First-principles data

At the hybrid DFT (HSE06) level, Ga on Zr's site next to Ta on Zr's site in monoclinic ZrO2 (P21/c) (charge +1, spin 1/2, about C1 symmetry, nucleus: Zr with 7 O at 2.04 to 2.27 Å, 2.27 Å from the atom with the most spin) (remark: a lower, rearranged state exists; the isotropic part is numerically unsure by about 3 MHz; the isotropic part lacks core polarization) shows an isotropic ⁹¹Zr hyperfine coupling a of 9.53 MHz.